First-principles data

[GGA-PBEsol] Zr2Pd9Ga in P4/mmm, #123, Ti_Zr center, 1 in 4: substitution energy E_sub = 0.77 eV